Calculations on substitutional Zr on the W site (Zr_W) in V6WGe (space group Pm-3) (1 out of 4) with PET-OMat-S (machine-learned potential) yield a substitution energy of 1.27 eV.

With BEEF-vdW, we obtain for a two-dimensional (2D) nanosheet of TaMoReSe6 (space group Cm) (2L) a cleavage energy of 0.23 J/m².

With GGA-PBEsol, we obtain for LaAgW2O8 (space group I-4) a volume of 13.7 Å³ per atom.

With r²SCAN, we obtain for the (11-20) surface plane of MgHgI2 (space group R-3m) (8.2 Å thick film) (remark: doubtful: the cells may differ in a second way, such as a distortion that only some of them made, so their differences needn't come from the stated change) a surface energy of 0.08 J/m².

With AM05, we obtain for KAg3CdC6N6 (space group P312) a calculated widest gap near the Fermi level of 2.274 eV and a calculated gap between filled and empty levels of 2.274 eV.

With SG4, we obtain for SrIrCoO6 (space group P312) an elastic constant C33 of 104.6 GPa, an elastic constant C44 of 34.89 GPa, a Poisson's ratio (Hill average) of 0.324, a longitudinal speed of sound in a polycrystal of 5.037 km/s, a transverse speed of sound in a polycrystal of 2.569 km/s and an elastic Debye temperature of 364.9 K.

With r²SCAN, we obtain for substitutional Cd on the In site (Cd_In) in InGa2AlSb4 (space group P-4m2) (1 out of 4) a lattice constant a of 4.393 Å, a lattice constant c of 12.61 Å, a mean distance from the doped site to its 4 nearest neighbours of 2.784 Å and a change in volume per atom of -0.338 %.

With HSE06, we obtain for a slab model of the (010) surface of La3Pd3Ge (roughly 9 angstroms thick, using the ordered phase's crystallographic axes, outermost lanthanum atoms replaced by lutetium) a work function of 3.47 eV.

With HSE06, we obtain for the (0001) surface plane of La2Pd6Al (space group R-3m) (11.6 Å thick film) a density of states within about 0.2 eV of the Fermi level of 0.257 states/eV per atom.

Calculations on Heusler Co2MnGa (space group Fm-3m) with rSCAN yield a density of states within about 0.2 eV of the Fermi level of 0.620 states/eV per atom, a mean Fermi velocity of 2.325 10⁵ m/s, a spin polarisation near the Fermi level of 21.96 % and a largest spin moment on one atom of 2.875 μB. Experimentally, Co2MnGa (Fm-3m) has an ordered moment of 3 μB (L21, for Mn).

Calculations on Ba2PoMnO6 (space group Fm-3m) with TM (remark: not the ground state) yield a largest spin moment on one atom of 2.778 μB.

Calculations on a sheet of TaSn3S4Se4 (space group Pm) (3 layers) with N12 (remark: doubtful) yield a work function of 5.21 eV.